* Cu4BaAs2 (No. 166), biaxially strained by +1.6% in the (0001) plane: DFT (r2SCAN) mean density of states in a window of roughly ±0.2 eV centred on EF 0.181 states/eV per atom, E(ε) − E(0) 4.845 meV atom⁻¹, mean in-plane stress σ∥ (positive = tensile) 2.869 GPa
* Ga4Y5 (No. 12), using the La5Ga4 cell parameters: DFT (r2SCAN) mean density of states in a window of roughly ±0.2 eV centred on EF 0.770 states/eV per atom